Compound & Space group & System & Functional & Remark & Result \\
\hline
Nb5MnRh4 & P4/mmm & - & HISS & - & cell volume per atom 15.2 Å3/atom \\
Ba3RuO5 & Immm & - & PBEsol & - & net spin moment 0.09 μ_B/atom \\
Cr2MoVN4 & P-6m2 & - & vdW-DF2 & - & DOS within ~0.2 eV of EF 0.578 states/eV per atom \\
Hf3NiCo2 & P-3m1 & - & r2SCAN & doubtful: it includes the strain energy of another functional's geometry & formation energy per atom -0.41 eV atom⁻¹ \\
ScGaN2 & P3m1 & P = 3 GPa & r2SCAN & - & me* 0.22 m0 \\
V5MnFe4 & P4/mmm & - & rVV10 & - & DOS within ~0.2 eV of EF 1.181 states/eV per atom; spin polarization near EF 58.84 %; polycrystalline shear modulus in the Voigt-Reuss-Hill approximation 76.31 GPa; Young's modulus (Voigt–Reuss–Hill average) 204.8 GPa; elastic stiffness coefficient c11 312.6 GPa; elastic stiffness coefficient c12 165.4 GPa \\
Ag3AlGa2S6 & P31m & P31m order with 67% unlike pairs & r2SCAN & - & median energy of optical excitations 5.294 eV \\
InGaB2As4 & Cm & - & LDA & - & formation energy per atom 0.04 eV atom⁻¹ \\